Compound  System  Functional  Remark  Intrinsic coercive field from the path's steepest slope (forward) [MV/cm]  Intrinsic coercive field from the path's steepest slope (backward) [MV/cm]
polar Pca2₁ ZrO$_{2}$ with cation-site Y and anion-site F fractions of 6.25% and 3.12% respectively  stress-free, one quasi-random Zr30Y2O62F2 cell, uniform polarization reversal with the polar and spacer layers swapping roles  DFT (PBEsol)  the same calculation in r2SCAN+rVV10 missed its lab check; real films switch at far lower fields  10.0  6.4
Mg-substituted polar orthorhombic Hf$_{0.5}$Zr$_{0.5}$O$_{2}$ with Mg on 3.12% of cation sites and 1.56% of the O sites vacant to compensate it  stress-free, one quasi-random Zr16Hf15MgO63 cell, uniform polarization reversal with oxygen crossing the cation planes, through Pbcm  r2SCAN+rVV10  this method missed its lab check; real films switch at far lower fields  15.5  15.5
polar orthorhombic (Pca21) HfO$_{2}$ with Gd on 12.5% of the cation sites and Nb on 12.5% of the cation sites  stress-free, one quasi-random Hf24Gd4Nb4O64 cell, uniform polarization reversal through the tetragonal structure  r2SCAN meta-GGA  the same calculation in r2SCAN+rVV10 missed its lab check; real films switch at far lower fields  8.0  11.1
ZrO$_{2}$ in space group Pca2₁ (No. 29)  (111) film at -1% biaxial strain, uniform polarization reversal with oxygen crossing the cation planes, through Pbcm  DFT-LDA  the same calculation in r2SCAN+rVV10 missed its lab check; real films switch at far lower fields  14.2  14.2
polar orthorhombic (Pca21) HfO2 with In on 6.25% of the cation sites and compensating vacancies on 1.56% of the O sites  stress-free, one quasi-random Hf30In2O63 cell, uniform polarization reversal with oxygen crossing the cation planes, through Pbcm  DFT (PBEsol)  the same calculation in r2SCAN+rVV10 missed its lab check; real films switch at far lower fields  20.4  18.3
germanium-doped wurtzite AlN (6.25% of the cation sites) with 2.08% compensating cation vacancies  stress-free, one quasi-random Al44Ge3N48 cell, uniform polarization reversal through the layered hexagonal structure  r2SCAN+rVV10  this method missed its lab check; real films switch at far lower fields  31.1  30.8
ZrO$_{2}$ in the polar orthorhombic Pca2_1 structure with Gd replacing 3.12% and Sc replacing 3.12% of the cations, charge-balanced by vacancies on 1.56% of the O sites  stress-free, one quasi-random Zr30GdScO63 cell, uniform polarization reversal with oxygen crossing the cation planes, through Pbcm  DFT-LDA  the same calculation in r2SCAN+rVV10 missed its lab check; real films switch at far lower fields  15.6  14.9
Gd-substituted polar orthorhombic ZrO$_{2}$ with Gd on 6.25% of cation sites and 1.56% of the O sites vacant to compensate it  (001) film at +3% biaxial strain, one quasi-random Zr30Gd2O63 cell, uniform polarization reversal with oxygen crossing the cation planes, through Pbcm  r2SCAN+rVV10  this method missed its lab check; real films switch at far lower fields  14.7  13.6
Sc-substituted polar orthorhombic ZrO$_{2}$ with Sc on 6.25% of cation sites and 1.56% of the O sites vacant to compensate it  (111) film at +2% biaxial strain, one quasi-random Zr30Sc2O63 cell, uniform polarization reversal with oxygen crossing the cation planes, through Pbcm  r2SCAN+rVV10  this method missed its lab check; real films switch at far lower fields  15.3  15.5
Yb-substituted polar orthorhombic ZrO$_{2}$ with Yb on 12.5% of cation sites and 3.12% of the O sites vacant to compensate it  stress-free, one quasi-random Zr28Yb4O62 cell, uniform polarization reversal through the tetragonal structure  DFT (PBEsol)  the same calculation in r2SCAN+rVV10 missed its lab check; real films switch at far lower fields  7.7  8.4
polar orthorhombic (Pca21) Hf$_{0.5}$Zr$_{0.5}$O$_{2}$ with Al on 3.12% of the cation sites and Ta on 3.12% of the cation sites  stress-free, one quasi-random Hf15Zr15AlTaO64 cell, uniform polarization reversal through the tetragonal structure  r2SCAN meta-GGA  the same calculation in r2SCAN+rVV10 missed its lab check; real films switch at far lower fields  11.3  11.5
polar orthorhombic (Pca21) HfO$_{2}$ with Gd on 6.25% of the cation sites and Ta on 6.25% of the cation sites  stress-free, one quasi-random Hf28Gd2Ta2O64 cell, uniform polarization reversal with the polar and spacer layers swapping roles  r2SCAN+rVV10  this method missed its lab check; another path to the same state is lower; real films switch at far lower fields  14.7  15.0
Mg-substituted polar orthorhombic Hf$_{0.5}$Zr$_{0.5}$O$_{2}$ with Mg on 6.25% of cation sites and 3.12% of the O sites vacant to compensate it  stress-free, one quasi-random Hf15Zr15Mg2O62 cell, uniform polarization reversal with oxygen crossing the cation planes, through Pbcm  DFT-LDA  the same calculation in r2SCAN+rVV10 missed its lab check; real films switch at far lower fields  22.0  14.9
La-doped wurtzite GaN with La on 25% of cation sites  stress-free, one quasi-random Ga36La12N48 cell, uniform polarization reversal through the layered hexagonal structure  r2SCAN meta-GGA  the same calculation in r2SCAN+rVV10 missed its lab check; real films switch at far lower fields  33.4  31.8
Sr-substituted polar orthorhombic HfO$_{2}$ with Sr on 3.12% of cation sites and 1.56% of the O sites vacant to compensate it  (001) film at 0% biaxial strain, one quasi-random Hf31SrO63 cell, uniform polarization reversal through the tetragonal structure  DFT-LDA  the same calculation in r2SCAN+rVV10 missed its lab check; the tetragonal structure is distorted; real films switch at far lower fields  16.4  14.2
polar orthorhombic (Pca21) Hf0.25Zr0.75O2 with uncompensated vacancies on 1.56% of the O sites  stress-free, one quasi-random Zr24Hf8O63 cell, uniform polarization reversal with oxygen crossing the cation planes, through Pbcm  DFT-LDA  the same calculation in r2SCAN+rVV10 missed its lab check; real films switch at far lower fields  14.6  14.4